Calculated properties

With rev-vdW-DF2 on r2SCAN+rVV10 geometries, we obtain for one Au atom on a free-standing 1H-WS2 sheet with an O impurity on one S site of the upper surface (remark: the same calculation in r2SCAN+rVV10 missed its lab check) a binding energy at the most stable site, relative to the free atom (positive = bound) of 0.81 eV, a transition-state energy relative to the isolated atom, for passage through the sheet of 6.08 eV, an energy relative to an adatom on the pristine sheet at its deepest site of 0.01 eV and an energy at the through-sheet saddle point with respect to an adatom on the defect-free sheet of 6.90 eV. With r2SCAN+rVV10, we obtain for the reaction SiH2Cl* → SiH2* + Cl* (decomposition of an adsorbed fragment; the group's Cl moves to a surface Si atom that is three or more bonds from its site, and its Si atom bonds to a surface Si atom that is two bonds from its site) at the two atoms of one dimer (Si-SiH2Cl and Si-Cl) on otherwise clean Si(001)-2×1, strained by −1.5% in its plane (2.29 nm² cell) (remark: this method missed its lab check on barriers; a state with two lone dangling bonds may have a lower, spin-polarized form) an Ea of 0.55 eV and a reverse reaction barrier of 1.20 eV. Calculations on the gas-phase dissociation InMe(hfac) → InMe + hfac (hfac: hexafluoroacetylacetonato) with ωB97M-V//ωB97X-D3(BJ) (remark: not checked against measurements) yield a bond cleavage energy at 0 K of 2.70 eV. Calculations on SH adsorbed on the α-cristobalite SiO2 (101) surface (4.9 single silanols nm⁻²) (molecular adsorption, coverage 0.61 nm⁻²) with r2SCAN+rVV10 yield a Q_Bader(adsorbate), net of 0.03 e, a shift in the local vacuum level above the surface upon adsorption of -0.07 eV and an absolute value of the Hirshfeld magnetic moment on the adsorbate of 0.94 μ_B. Calculations on an O atom (bonded to H and C, and to Si of the surface) of intact adsorbed EtOH on clean CoSi2(111) with the surface stacking sequence Si/Co/Si (at a coverage of 0.91/nm²) with r2SCAN on r2SCAN+rVV10 geometries yield a ground-state Bader charge of O of -1.33 e, a final-state partial charge on O from Bader analysis, including the charge of the core hole of -0.91 e and a Bader electrons gained by the adsorbate upon core-hole creation (overestimates the charge transfer) of 0.41. Calculations on gaseous Cu(hfac)(vtms) (name: (hexafluoroacetylacetonato)(vinyltrimethylsilane)copper) with r2SCAN-D4//ωB97X-D3(BJ) (remark: not checked against measurements) yield an EA_v of 0.95 eV, an AEA of 1.60 eV and a vertical detachment energy of the anion of 1.83 eV. Calculations on a tetragonal P4mm KNbO3(001) slab between two VN(001) contacts held at the same potential (17 cation planes thick, ending in KO, rock-salt VN strained to fit the film, abrupt single-domain model, polarity named as it started) with r2SCAN+rVV10 (remark: not checked against measurements; the film lost most of its polarization as it relaxed; carriers spilled into the film in r2SCAN+rVV10, so barriers and fields reflect a pinned band edge, not the interface; rough, as the potential in the film isn't linear) yield an electric displacement at the centre of the film of 4.9 μC/cm². Calculations on the reaction Al-O + CH3OH → Al-OCH3 + H-O of one molecule with one Al-O bond in a-Al2O3 (for a single typical 1.91 Å bond, target Al 5-fold coordinated by O, leaving O 4-fold by Al at 91°, 92° and 156° to the bond) with r2SCAN on r2SCAN+rVV10 geometries (remark: barely checked against measurements; a learned potential made the glass; other bonds change too; probably about 0.2 eV too low, to judge by coupled cluster on molecules; the search is unsure in glasses with a metal; the attacked bond doesn't fully break) yield a barrier to reaction from the molecule's energetically most favourable state beside the bond of 1.56 eV. With transition-state theory on HSE06-D3(BJ)//r2SCAN+rVV10, we obtain for B2H6 adsorbed on Si0.5Ge0.5(100)-(2×1):Cl (1 Cl per dimer atom) (A = 1.22 nm² per cell) (remark: not checked against measurements; one random arrangement of the alloy) a log10[k_des,mol (s⁻¹)] at 150 °C of 12.9. With RPBE//rev-vdW-DF2, we obtain for Ru(acac)2* + O* → Ru(CH3C(O)CHC(CH2)O)(acac)* + OH* on Ru(0001) (acac: acetylacetonate) (remark: this method puts whole depositions too far uphill) an energy change of the surface reaction, each species adsorbed on its own of 0.12 eV. With r2SCAN+rVV10, we obtain for Bi adatom on a free-standing 1T-PtS2 monolayer containing a single top-layer S vacancy (remark: this method missed its lab check; may not be converged) a binding energy at the most stable site, relative to the free atom (positive = bound) of 3.23 eV, a transition-state energy relative to the isolated atom, for passage through the sheet of -0.08 eV, a formation energy at the most stable site, referenced to bulk Bi of -0.68 eV, an ETS for penetration vs. bulk Bi of 2.47 eV, an energy relative to an adatom on the pristine sheet at its deepest site of -2.55 eV and an energy at the through-sheet saddle point with respect to an adatom on the defect-free sheet of 0.60 eV. With ωB97M-V//ωB97X-D3(BJ), we obtain for the gas-phase ion-pair formation e⁻ + Co(CO)2(NO)(CNMe) → Co(CO)2(NO)⁺ + CNMe⁻ (as loosely held pieces) + e⁻ (CNMe: methyl isocyanide) (remark: not checked against measurements; far from the other functionals; spin-contaminated) a reaction threshold energy from thermochemistry at 0 K of 8.89 eV. With PBEsol with spin–orbit coupling + Landauer transport, we obtain for the fcc-Au Σ13 symmetric tilt GB with boundary plane (431) and misorientation axis [-111] (remark: the same calculation in r2SCAN missed its lab check) a specific resistance (resistance × area) of 0.199 fΩ m², an average reflection probability R of 14.9 % and an areal Landauer conductance of 0.7527 ×10¹⁵ S/m². Calculations on substitutional Fe on the Si site in beta-Si3N4 (P6_3/m, No. 176) (charge state -1, 5 unpaired electrons, free-carrier scattering neglected, defect concentration 1 × 10²⁰ cm⁻³, T = 300 K, RTA) with PBEsol (partly with r2SCAN force constants) + T-matrix and Boltzmann transport (remark: the same calculation in r2SCAN missed its lab check on dopants that give free carriers; the defect's scattering is probably a little low; leaves out scattering by the defect's spin or reorientation; this method makes the pure crystal's conductivity far too high) yield a vibrational frequency below which modes carry 50% of the phonon heat flux of 3.1 THz and a mean free path below which phonons carry 50% of the heat of 310 nm. Calculations on a vacant O site paired with a vacant O site in sinoite (Si2N2O) (charge +1, spin 1/2, about Cs symmetry, nucleus: O with 2 Si at 1.63 to 1.64 Å, 3.61 Å from the atom with the most spin, mean of 2 alike) with r2SCAN on HSE06 geometries (remark: this charge is never the stable one; in a test radical the isotropic part was over 25% off the all-electron value) yield an isotropic ¹⁷O hyperfine constant A_iso of -3.85 MHz and a ¹⁷O anisotropic hfi parameter (A∥ − a)/2 of -0.41 MHz. With HSE, we obtain for an O vacancy plus 2 H near the a-SiO2/a-InGaZnO4 heterointerface, model 2 (2.3 angstroms inside the InGaZnO4 (amorphous) from interface 1) (remark: one site in one model; the defect moves or rebonds away from this site; an unsure charge correction; a lower structure may be missing; not checked against measurements) an E_bind(2 H) referenced to free atoms, positive for binding, q = +2 for both initial and final states of 3.85 eV.